DFT results

WC gives C₇Si₄Sn [P1] a density of electronic states g(E) within roughly 0.4 eV on either side of the Fermi level of 0.120 states/eV per atom.

HISS predicts that Li2PdIn [F-43m] has a mean atomic volume of 16.2 Å³/atom.

PBEsol predicts that W2AlGaS8 [Cm] (+6.75% shear strain between [010] and [100]) has a frequency of the lowest Γ-point optical mode (negative values denote imaginary frequencies) of 86.39 cm⁻¹.

vdW-DF2 predicts that Al₉Mo₂Ti [Fmmm] has a density of electronic states g(E) within roughly 0.4 eV on either side of the Fermi level of 0.406 states/eV per atom.

r²SCAN predicts that AlGaIn₂Se₄ [C2] has a shortest Ga–neighbor distance in the first coordination shell of 2.424 Å and a distance from gallium to the furthest atom in its first coordination sphere of 2.428 Å.

PBEsol gives GeLi₂S₂Se₂Th [P2/m] a heat of formation of -1.20 eV/atom.

r²SCAN predicts that YGe2TaO8 [I-4m2] has a frequency of the lowest Γ-point optical mode (negative values denote imaginary frequencies) of 90.50 cm⁻¹, a Tr(κ_L)/3 at 300 K of 9.765 W/(m·K), a lattice thermal conductivity perpendicular to the c axis at 300 K of 9.194 W/(m·K), a lattice thermal conductivity in the c direction at 300 K of 10.91 W/(m·K) and an average lattice thermal conductivity of the isotopically pure crystal at 300 K of 9.808 W/(m·K).

PBEsol gives CdF₄Sr [I4₁/a] a heat of formation of -3.04 eV/atom.